DFT results

La$_2$IrRh (Fm-3m)
functional: r2SCAN+D3(BJ)-ATM
enthalpy of formation: -0.67 eV/atom

CoFeSb (P4/nmm)
functional: r²SCAN
enthalpy of formation: 0.01 eV/atom

MgZnGe$_2$As$_4$ (I-4)
functional: GGA-PBEsol
enthalpy of formation: -0.17 eV/atom

MgTi2W (P4/mmm)
functional: SevenNet-0 (machine-learned potential)
remark: doubtful: it relaxed to a cell whose proportions differ from the given one's by over 8%
enthalpy of formation: -0.10 eV/atom